First-principles data

Be2LiNaAs2(11-20) slab (P-3m1), 5.7 Å thick film | HSE06 | mean nearest-neighbour (NN) spacing 2.395 Å | slab thickness between the outermost nuclei 4.094 Å | smallest interatomic separation 2.153 Å
LaPd8In2 (P-1), (010) surface, 6.2 Å film | r²SCAN (remark: doubtful) | mean density of states in a window of roughly ±0.2 eV centred on EF 0.334 states/eV per atom
GaSnCsF6 (P1), neutral fluorine monovacancy (site 1 of 6), 27-atom host supercell | HISS | calculated largest energy gap near the Fermi level 2.141 eV | calculated energy of the lowest unoccupied state relative to the highest occupied state 2.029 eV | total spin moment per cell 1 μ_B
AlAgZr (Cmcm) | HSE06 | calculated band gap 0.0 eV
HoOH(110) slab (F-43m), 3.7 Å thick film | BEEF-vdW (remark: doubtful: it includes the strain energy of another functional's geometry) | γ_surf 0.9 J/m^2
PdNb (C2/m) | PBEsol | transverse wave speed cT in a polycrystalline solid 2.269 km/s | θD^el 302.4 K
SnMg3SrN4(010) slab (Cm), 5.2 Å thick film | HSE06 | calculated band gap 0.5 eV
HfRhSi, (100) film, about 13 Å thick, with Nb for the outermost Hf | HSE06 | mean density of states in a window of roughly ±0.2 eV centred on EF 0.340 states/eV per atom | DOS spin polarization near EF 16.55 % | max. atomic spin moment ms 0.508 μ_B